Computed values

At the DFT-HSE06 level, ordered Cs1.5Rb0.5SbF5 (space group Amm2) (remark: doubtful: it includes the strain energy of another functional's geometry) shows a Rb2SbF5–Cs2SbF5 mixing energy (Cmcm endmembers as reference) of 1.245 meV per atom.

At the BEEF-vdW level, CsRbSbF5 (space group Amm2) (remark: doubtful: it includes the strain energy of another functional's geometry) shows a Rb2SbF5–Cs2SbF5 mixing energy (Cmcm endmembers as reference) of 3.513 meV per atom.